We ran r2SCAN+rVV10 on a parallel-plate capacitor of wurtzite-type Al0.86Sc0.14N(0001) with both Rh(111) plates grounded (thickness 8 cation planes, ordered alloy with the minority cation in zigzag chains, fcc Rh at the film's in-plane lattice, abrupt-interface single-domain model, at the interface carrying the positive bound charge (P pointing toward it)) (remark: not checked against measurements) and found that its density of atomic contacts across the interface between film-side N and electrode-side Rh is 1.6 per nm², its minimum d(N–Rh) across the interface (film N, electrode Rh) is 2.40 Å, its average N–Rh contact length (N in the film, Rh in the electrode) is 2.40 Å, its density of atomic contacts across the interface between film-side Al and electrode-side Rh is 23.0 per nm², its minimum d(Al–Rh) across the interface (film Al, electrode Rh) is 2.47 Å and its average Al–Rh contact length (Al in the film, Rh in the electrode) is 2.76 Å.